First-principles data

[r2SCAN on HSE06 geometries] IGZO (InGaZnO₄) [P2/m, monoclinic], lithium–silicon complex (Li_{Zn}–Si_{Ga}), Ga and Zn ordered in rows, charge +1, spin 1/2, about C1 symmetry, nucleus: Ga with 4 O at 1.84 to 1.87 Å, 2.66 Å from the atom with the most spin (remark: the isotropic part lacks core polarization; in a test radical the isotropic part was over 25% off the all-electron value): gallium-69 contact hyperfine constant = -31.3 MHz, dipolar hyperfine coupling T(⁶⁹Ga) (A∥ = A_iso + 2T) = -0.29 MHz
[RPBE on rescaled r2SCAN geometries] nickel monosilicide (NiSi) [Pnma, orthorhombic], free-standing (001) slab, 0.84 nm thick,, 12 atomic layers, both faces Si-terminated and cut 0.59 Å above the next Ni layer, with 5.9 Cl atoms/nm² adsorbed in an ordered layer on the top face, 300 K, current along [010] (remark: not checked against measurements): G_ball/W (ΔE_F = -0.2 eV) = 5.98 G₀/nm, G_ball/W (ΔE_F = -0.1 eV) = 6.16 G₀/nm, G_ball/W (ΔE_F = +0.1 eV) = 6.60 G₀/nm, G_ball/W (ΔE_F = +0.2 eV) = 6.55 G₀/nm
[PBEsol on r2SCAN geometries] AlN [P63mc], As on N's site at the inversion domain boundary of the type IDB* on (10-10), charge 0 (remark: not checked against measurements): segregation energy at the site closest to the fault plane (negative = bound) = 0.084 eV, segregation energy at the lowest-energy site near the fault (negative = bound) = -0.033 eV
[r2SCAN-D4//ωB97X-D3(BJ)] gas-phase electron-impact dissociative ionization AuCl₂ + e⁻ → Cl⁺ + AuCl + 2e⁻ (remark: not checked against measurements): 0 K thermochemical threshold energy = 16.05 eV
[DFT (r2SCAN)] amorphous In-Ga-Zn oxide (In:Ga:Zn = 5:1:3), O atom (bonded to 2 In, 1 Ga and 1 Zn; 3.47 Å from the defect) at an O vacancy holding one H (charge -1; as H on metal; the missing O was bonded to 2 In, 1 Ga and 1 Zn; nearest metals Ga at 2.0 Å, In at 2.2 Å, In at 2.2 Å, Zn at 2.3 Å and In at 3.4 Å) (remark: not checked against measurements; a learned potential made the glass; it may ionize in a larger cell; metals trap two of the electrons, and in HSE06 such forms are almost never as stable as charge +1; without the cell's charged background, about 0.2 eV higher per unit of positive charge; with the core hole its sign may differ): O 1s binding energy shift without final-state effects, relative to the O average in the defect-free film = 0.23 eV, initial-state O 1s core-level binding energy shift relative to the same atom in the defect-free structure = -0.41 eV
[optB88-vdW//rev-vdW-DF2] reaction Mo(acac)* → Mo* + acac* on Mo(110), acac: acetylacetonate (remark: this method puts whole depositions too far uphill): reaction energy at infinite separation of the adsorbed species = -0.21 eV
[HISS + one-dimensional multiphonon theory with HSE06 coupling] α-alumina, phosphorus incorporated on the aluminum sublattice (P_{Al}), net spin 0 μB at charge -2 and 1 μB at charge -3 (remark: one charge is never the lowest (negative U); the carrier changes its orbital on the way; from an extrapolated curve; such values missed their lab check badly, and real capture can be far faster): electron capture cross-section σ_n at room temperature via direct multiphonon emission, defect charge q = -2 before capture = 1.2e-20 cm²
[LC-ωPBE-D3(BJ)/SMD//B3LYP-D4] aq. reaction producing GaFCl₂(H₂O) + SbH₃ from HF + GaCl₂(SbH₂)(H₂O), undissociated molecules at 1 mol/L in pure water, no explicit solvent (remark: checked against only a few measurements; the continuum hydrates HF too weakly): Gibbs free energy of reaction at 25 °C = -28.0 kJ/mol
[hybrid DFT (HSE06)] silicon (Si), boron–sulfur complex (B_{Si}–S_{Si}), charge 0, spin 1/2, about C3v symmetry, nucleus: Si with 4 Si at 2.35 to 2.36 Å, 5.58 Å from the atom with the most spin, mean of 3 alike (remark: probably depends on the cell's size; the isotropic part lacks core polarization): Fermi-contact hyperfine coupling a for silicon-29 = -27.4 MHz, ²⁹Si dipolar hyperfine coupling T (A∥ = a_iso + 2T) = -1.03 MHz
[r2SCAN+rVV10 with HSE06 band edges] ZnTe [F-43m], Re on Zn's site, in the growth that favours it most, with chemical potentials relative to the elements of 0 eV for Re and -0.82 eV for Zn (remark: not checked against measurements): formation energy E_f of the defect with charge +2 for a Fermi level at the top of the valence band = 2.57 eV, formation energy E_f of the defect with charge +1 for a Fermi level at the top of the valence band = 2.67 eV, formation energy E_f of the defect with charge 0 for a Fermi level at the top of the valence band = 3.83 eV, formation energy E_f of the defect with charge -1 for a Fermi level at the top of the valence band = 5.68 eV, formation energy E_f of the defect with charge -2 for a Fermi level at the top of the valence band = 7.65 eV, formation energy E_f of the defect with charge -3 for a Fermi level at the top of the valence band = 10.33 eV
[rev-vdW-DF2] P in place of one Rh atom 4.3 Å below the Rh(111) surface (remark: this method missed its lab check on pure metals): substitution energy of P for Rh (P referenced to gas-phase PH₃ minus 3/2 H₂, Rh to solid Rh) = -0.36 eV
[transition-state theory on optB88-vdW//r2SCAN+rVV10] TiN (100), bare, reaction Mo(NtBu)2(NMe2)2 → Mo(NtBu)2(NMe2)* + NMe2* (Mo(NtBu)2(NMe2)2 = bis(tert-butylimido)bis(dimethylamido)molybdenum) at a full inhibitor layer of butanethiol (bound by BuSH → C4H9S* + ½ H2; 5.6 per nm²), less one molecule per cell,, 1.78 nm² cell, gas at 10 Pa (remark: not checked against measurements; a surface atom is drawn up, over an unknown barrier; from a constrained structure, not a true saddle; its electronic state is in doubt; the reference layer relaxed to a lower form; with estimated vibrations): Arrhenius activation energy E_a with the adsorbed state as initial state, T = 250 °C = 5.56 eV, log10 of the first-order rate constant for reaction of the adsorbed species, in s⁻¹, at 250 °C = -45.0, log10 of the reaction probability at 250 °C = -56.3
[transition-state theory with Eckart tunneling on r2SCAN-D4//ωB97X-D3(BJ)] oxidative addition W(CO)₅(g) + CH₃OH(g) → WH(CH₃O)(CO)₅(g) (remark: the same calculation in ωB97M-V missed its lab check on rates; may be far slower at low pressure): log₁₀ of the second-order rate constant (cm³ molecule⁻¹ s⁻¹) in the infinite-pressure limit at 100 °C = -22.7, log₁₀ of the second-order rate constant (cm³ molecule⁻¹ s⁻¹) in the infinite-pressure limit at 200 °C = -20.9, log₁₀ of the second-order rate constant (cm³ molecule⁻¹ s⁻¹) in the infinite-pressure limit at 300 °C = -19.6, log₁₀ of the second-order rate constant (cm³ molecule⁻¹ s⁻¹) in the infinite-pressure limit at 400 °C = -18.7
[r2SCAN with HSE06 band edges] 4H-silicon carbide, scandium incorporated on the silicon sublattice (Sc_{Si}), on the 2a site with 4 C neighbours at a mean 1.88 Å, with the pure elements as reservoirs (remark: not checked against measurements): formation energy with the Fermi level at midgap = 1.83 eV, favoured charge state with the Fermi energy at the middle of the band gap = -1 e
[r2SCAN+rVV10] amorphous Si₃N₄, surface groups: 4.3 NH₂/nm² + 4.3 NH/nm², tetrakis(dimethylamido)molybdenum adsorbed on a full inhibitor layer of acetic acid (bound by AcOH + NH2* → C2H3O2* + NH3; 4.3 per nm²), less one molecule per cell,, 1.16 nm² cell (remark: one patch of a glass that a learned potential made; the slab has a lower form): minimum interatomic distance between N of the adsorbed molecule and H of the inhibitor layer = 2.49 Å, precursor Mo height above the top non-hydrogen atom of the undisturbed layer = 1.9 Å, q_Bader of the adsorbed molecule = 0.04 e
[rev-vdW-DF2] FeRu₂(CO)₁₂(s), molecular crystal, space group Aea2, 4 formula units per primitive cell: closest approach of oxygen atoms in different molecules = 3.01 Å, minimum intermolecular Ru–O distance = 3.67 Å
[PBEsol on rescaled r2SCAN geometries] titanium disilicide (TiSi₂) [Fddd, orthorhombic], with a the shortest axis and c the longest (remark: not checked against measurements): bulk Sharvin conductance per unit area in the [10-1] direction at room temperature = 0.586 ×10¹⁵ S/m²
[ωB97M-V/SMD//B3LYP-D4 with no outer waters and a literature proton hydration energy] acid dissociation [VOF₂(H₂O)₃]⁺ ⇌ [VOF₂(OH)(H₂O)₂] + H⁺ in water (remark: this method missed its lab check; the method's mean absolute error on like measurements is 4.1 log units): pK_a at 25 °C = -11.6, standard Gibbs free energy of reaction at 25 °C = -66.1 kJ/mol
[rev-vdW-DF2] As in place of one Si atom in the top plane of the Si-terminated MnP-type RhSi(011) surface, axes b < a < c (remark: this method missed its lab check on pure metals): substitution energy of As for Si (As referenced to gas-phase AsH₃ minus 3/2 H₂, Si to solid Si) = -0.83 eV, impurity segregation energy, E(this site) − E(same site type 4.2 Å deep) = -0.73 eV
[PW6B95-D3(BJ)//ωB97X-D3(BJ)] product complex of the gas-phase protolysis ScCp3 + HCl → ScCp2Cl + CpH, singlet (remark: not checked against measurements): enthalpy relative to the separated reactants at 298 K = -131.2 kJ/mol
[rev-vdW-DF2] elementary step CH₃CH(CH₂)CH₃* + * → CH₃C(CH₂)CH₃* + H* on θ-CuAl₂(001) with Al termination (remark: this method missed its lab check): E_TS − E_IS, with the adsorbed reactant as initial state = 0.90 eV
[DFT (r2SCAN)] single platinum atom adsorbed on the Si-terminated (001) facet of I4/mmm-structured Pt₂Si, ideal cut, lowest-energy termination (remark: not checked against measurements; this ideal face wouldn't be stable in equilibrium): HTST prefactor = 0.13 THz, abs(ν_imag) at the saddle point = 1.1 THz
[r2SCAN+rVV10] amorphous SiO₂ with a surface F density of 4.1 nm⁻², reaction RuO4 → RuO4 (which only trades O with the surface, and is left with no bond to it), 1.45 nm² cell (remark: not checked against measurements; a product has no bond to the surface, and might desorb; one patch of a glass that a learned potential made; other bonds change too; the slab has a lower form): E(adsorbed products) − E(separated reactants) = -0.34 eV
[rev-vdW-DF2] reaction Co(acac)3* → Co(acac)2* + acac* on Al/Co-terminated CoAl(110), acac: acetylacetonate (remark: DFT didn't follow the whole path): TS Co···O distance (bond cleavage) = 2.11 Å, imaginary frequency of the transition state (magnitude, rigid slab) = 98 cm⁻¹, q_ads(TS), net Bader charge = -2.24 e, E_ZPE(TS) − E_ZPE(IS) = -0.06 eV
[hybrid DFT (HSE06)] monoclinic ZrO2 [P21/c], interstitial Zr, in its lowest form at each charge (remark: a doubtful state; not checked against measurements): relaxation volume in charge state +4 with the Fermi level at the valence band maximum = 21.7 Å3, relaxation volume ΔV_rel of the +4 charge state, Fermi energy at the conduction band edge = 19.4 Å3, dE_f/dε_∥ ((001) biaxial strain, tension positive, charge state +4, E_F = E_VBM) = -181 meV/%, strain coefficient of the formation energy for uniaxial stress along [100], tension positive, charge state q = +4, E_F = VBM = -17 meV/%
[RPBE ΔSCF on r2SCAN+rVV10 geometries] bare RuAl(110), surface Ru atom (bonded to 6 Al and 4 Ru, and to Cl of the adsorbate; 0.1 Å above the adsorbate-free surface's top heavy atom) beside intact adsorbed SiH3Cl, coverage 1.00 per nm² (remark: its lab check passed, but had no case like this; its calibration, in a metal, may not carry over; at best metastable, as a reacted form is lower): Ru 3d5/2 binding energy (referenced to the Fermi level, calibrated to one measured line) = 278.75 eV
[transition-state theory with Eckart tunneling on PW6B95-D3(BJ)//ωB97X-D3(BJ)] the gas-phase ligand exchange TaCl5 + Al(C2H5)3 → Ta(C2H5)Cl4 + Al(C2H5)2Cl (remark: not checked against measurements; overstated, as the saddle lies below the reactants): log₁₀ of the second-order rate constant (cm³ molecule⁻¹ s⁻¹) in the infinite-pressure limit at 100 °C = -9.6, log₁₀ of the second-order rate constant (cm³ molecule⁻¹ s⁻¹) in the infinite-pressure limit at 200 °C = -9.6, log₁₀ of the second-order rate constant (cm³ molecule⁻¹ s⁻¹) in the infinite-pressure limit at 300 °C = -10.0, log₁₀ of the second-order rate constant (cm³ molecule⁻¹ s⁻¹) in the infinite-pressure limit at 400 °C = -10.7
[optB88-vdW//r2SCAN+rVV10] bare W(110), (cyclopentadienyl)tris(dimethylamido)hafnium adsorbed on a full inhibitor layer of CF3COOH (bound by CF3COOH → C2OF3* + O* + ½ H2; 3.4 per nm²), less one molecule per cell,, 1.48 nm² cell (remark: not checked against measurements): E_ads of the molecule (negative = bound) = -1.55 eV
[CCSD(T)//ωB97X-D3(BJ)] gas-phase ion-pair formation e⁻ + BMe(NEtMe) → B(NEtMe)⁺ + CH3⁻ + e⁻ (remark: not checked against measurements): 0 K thermochemical threshold energy = 10.90 eV
[harmonic transition-state theory on r2SCAN+rVV10//rev-vdW-DF2] decomposition of surface-bound CFO to surface-bound CO and fluorine adatom on Ru(0001) (remark: the same calculation in rev-vdW-DF2 missed its lab check on barriers): log10 of the forward rate coefficient in s⁻¹ at 200 °C = 10.3, log10 of the forward rate coefficient in s⁻¹ at 300 °C = 10.7, log10 of the forward rate coefficient in s⁻¹ at 400 °C = 11.0, common logarithm of the rate constant of the back reaction in s⁻¹ per site, at 300 °C and unit coverages = -0.6
[PBEsol (partly with r2SCAN force constants) + T-matrix and Boltzmann transport] monoclinic gallium oxide, lithium incorporated on the gallium sublattice (Li_{Ga}), tetrahedral Ga site, charge -2, no free-carrier scattering, 1e20 defects/cm³ (remark: the same calculation in r2SCAN missed its lab check on dopants that give free carriers; the defect's scattering is probably a little low; the change in the bonds probably reaches beyond the atoms calculated; the longest shear waves are probably too slow): mode-averaged phonon-defect scattering rate at 1 THz with only the interatomic force constants (IFCs) perturbed = 0.47 ns⁻¹
[r2SCAN on r2SCAN+rVV10 geometries] bare monoclinic HfO2(-111), F atom (bonded to Hf of the surface) of reacted hexafluorobutadiene (split into C4F5 (on Hf and O) and F (on Hf)), coverage 0.76 per nm² (remark: other products may be lower): atoms-in-molecules (AIM) charge on F in the ground state = -0.72 e, q_Bader(F) with the core hole (hole charge included) = 0.03 e, core-hole-induced increase in the adsorbate's Bader electron count (overestimates CT) = 0.23